{"formula": "CuBiO2", "sg": "P21/m", "xc": "SevenNet-0 (machine-learned potential)", "energy relative to the Pma2 phase [meV atom⁻¹]": -180.9}